formula, symmetry, functional, crystallographic density D_x [g/cm³], energy relative to the most stable decomposition products [meV atom⁻¹], E_coh [eV/atom], total DOS at the Fermi energy [per eV per atom]
A15 V3Ge, Pm-3n, r2SCAN, 7.05, -71, 4.86, 1.31